Simulation summary

bare Rh(111) surface, surface Rh atom (bonded to 9 Rh, and to Cl of the adsorbate; level with the adsorbate-free surface's top heavy atom; one of 6 alike) beside reacted SOCl2 (split into OS (on Rh) and 2 × Cl (on Rh)), at a coverage of 1.01/nm² / RPBE ΔSCF on r2SCAN+rVV10 geometries (remark: other products may be lower) / binding energy Eb of the rhodium 3d5/2 level with respect to the Fermi energy after calibration to one experimental line: 306.85 eV / Rh 3d5/2 relative binding energy (substrate line set to zero): -0.37 eV